First-principles data

SrRu2O6 (P63/mcm), (10-10) surface, ending in half a plane of SrO2 over Ru; r²SCAN; displacement of surface oxygen atoms away from the middle of the slab: 0.02 Å; displacement of surface strontium atoms away from the middle of the slab: -0.69 Å